Q: What does transition-state theory on r2SCAN+rVV10 give for the reaction [C6H6N]* + ZrCl4 → Cl* + [C6H6N]ZrCl3 at a full inhibitor layer of aniline (bound by aniline → C6H6N* + ½ H2; 4.5 per nm²) on pristine TiN(100) (1.78 nm² cell, gas at 10 Pa) (remark: not checked against measurements; from a constrained structure, not a true saddle; in the adsorbed product the ligand only bridges to the surface; the constraint may raise the top; with estimated vibrations)?
A: The log10 of the reverse rate constant in s⁻¹ (250 °C) is 7.3.

Task: estimate the transition-state theory on rev-vdW-DF2//r2SCAN+rVV10 result for the reaction Hf(MeCp)2Me2 → C14H19Hf* + H* (by C-H scission; Hf(MeCp)2Me2 = dimethylbis(methylcyclopentadienyl)hafnium) at a full inhibitor layer of (dimethylamino)trimethylsilane (bound by SiMe3(NMe2) → SiC5H14N* + ½ H2; 2.0 per nm²), less one molecule per cell, on clean tungsten (110) surface (1.48 nm² cell, gas at 10 Pa) (remark: not checked against measurements; other bonds change too; with estimated vibrations).
Answer: log10 of the reverse rate constant in s⁻¹ (250 °C) 6.9 and log10 of the reaction probability per collision (250 °C) 0.0